Computed values

Formula; Space group; Case; Theory; Result
RuCo2GeSi2; Amm2; +2% uniaxial strain along [001]; PBEsol; "longest Si–X distance (X = first-shell neighbor) 2.898 Å; avg. transverse strain ε_T -0.702 %"
Cu₂CrSiSe₄; Pmn2₁; +3.6% biaxial strain in the (100) plane; r²SCAN; "longest Si–X distance (X = first-shell neighbor) 2.333 Å; out-of-plane strain normal to (100) -4.088 %"